DFT results

## L12 Al3Sc Σ5 (210)[001] symmetric tilt boundary with Ta replacing Sc, GB solute coverage = 0.89 atoms nm⁻²
DFT (r2SCAN) results
nearest-neighbor Ta-Al distance (shortest): 2.74 Å
solute-induced expansion normal to the boundary (relative to the clean boundary): 0.02 Å